Calculated properties

At the HSE level, the (010) surface of Sc3GeTe2 (space group Fddd) (8.5 Å film) shows a density of states N(E) averaged over approximately EF ± 0.2 eV of 0.315 states/eV per atom.
According to GGA-PBEsol, the (001) surface of ZrCoGe (space group P4/nmm) (12.8 Å film) has a density of states N(E) averaged over approximately EF ± 0.2 eV of 0.836 states/eV per atom.
At the r2SCAN+D4 level, the Sr-Ca compound Sr5Ca2 (space group C2/m) shows a density of states N(E) averaged over approximately EF ± 0.2 eV of 1.242 states/eV per atom.
According to HSE12s, a (001) slab of C2N3Nb2Ti3 (space group I4/mmm) (film thickness 10.8 Å) has a density of states N(E) averaged over approximately EF ± 0.2 eV of 0.302 states/eV per atom.